Computed values

La2V2N5 (C2/m, no. 12)
functional: DFT-r2SCAN
mean Bader charge on lanthanum atoms: 1.92 e
mean Bader charge on vanadium atoms: 1.86 e
mean Bader charge on nitrogen atoms: -1.51 e

DyNiGa (Pnma)
functional: DFT-r2SCAN
mean Bader charge on dysprosium atoms: 1.48 e
mean Bader charge on nickel atoms: -0.96 e
mean Bader charge on gallium atoms: -0.52 e

CdZn4S5 (P3m1, no. 156)
functional: DFT-r2SCAN
mean Bader charge on cadmium atoms: 0.92 e
mean Bader charge on zinc atoms: 0.97 e
mean Bader charge on sulfur atoms: -0.96 e

VGeAs (P4/nmm, no. 129)
functional: DFT-r2SCAN
mean Bader charge on vanadium atoms: 1.09 e
mean Bader charge on germanium atoms: -0.38 e
mean Bader charge on arsenic atoms: -0.70 e

Cu3Au6Ga2 (P-1, no. 2)
functional: DFT-r2SCAN
mean Bader charge on copper atoms: 0.27 e
mean Bader charge on gold atoms: -0.35 e
mean Bader charge on gallium atoms: 0.64 e

Sc3Pd2Ge4 (C2/m, no. 12)
functional: DFT-r2SCAN
mean Bader charge on scandium atoms: 1.57 e
mean Bader charge on palladium atoms: -0.80 e
mean Bader charge on germanium atoms: -0.77 e

KPbPO4 (Pnma, no. 62)
functional: DFT-r2SCAN
mean Bader charge on potassium atoms: 0.87 e
mean Bader charge on lead atoms: 1.50 e
mean Bader charge on phosphorus atoms: 3.84 e
mean Bader charge on oxygen atoms: -1.55 e

Na3VOS3 (Pnma, no. 62)
functional: DFT-r2SCAN
mean Bader charge on sodium atoms: 0.88 e
mean Bader charge on vanadium atoms: 1.81 e
mean Bader charge on oxygen atoms: -1.07 e
mean Bader charge on sulfur atoms: -1.12 e

Na3NO4 (Pbca, no. 61)
functional: DFT-r2SCAN
mean Bader charge on sodium atoms: 0.88 e
mean Bader charge on nitrogen atoms: 0.83 e
mean Bader charge on oxygen atoms: -0.87 e

2H-BaCoO3 (P63/mmc, no. 194)
functional: r²SCAN+U
mean Bader charge on barium atoms: 1.65 e
mean Bader charge on cobalt atoms: 1.60 e
mean Bader charge on oxygen atoms: -1.08 e

SrLaAu2Ge2 (Imm2)
functional: DFT-r2SCAN
mean Bader charge on strontium atoms: 1.45 e
mean Bader charge on lanthanum atoms: 1.66 e
mean Bader charge on gold atoms: -1.06 e
mean Bader charge on germanium atoms: -0.49 e

CuMgF5 (C2/c)
functional: DFT-r2SCAN
mean Bader charge on copper atoms: 1.81 e
mean Bader charge on magnesium atoms: 1.81 e
mean Bader charge on fluorine atoms: -0.72 e